compound	case	functional	remark	ΔΔE_TS (covered − clean, each vs. gas phase) [eV]
reaction Ru(dmbd)(CO)3* → Ru(CO)3* + dmbd* on Ru(10-15) precovered with 11.8 H per nm²	1.69 nm² cell, dmbd: 2,3-dimethylbutadiene	RPBE//rev-vdW-DF2	the clean surface was searched harder than the layer; DFT didn't follow the whole path; it binds differently on the clean surface	2.67
surface reaction Ir(hfac)(CO)2* -> Ir(CF3C(O)CC(CF3)O)(CO)2* + H* over the (111) facet of Ir precovered with 11.2 Al per nm²	1.61 nm² cell, hfac: hexafluoroacetylacetonate	r2SCAN+rVV10//rev-vdW-DF2	the same calculation in rev-vdW-DF2 missed its lab check on clean surfaces' barriers; the surface itself rearranges; the layer rearranges into a higher form than its reference, and a lower one may exist; the search may have missed a lower arrangement of the layer; only an estimate, as no saddle converged; it binds differently on the clean surface; further bonds break past the saddle	-1.38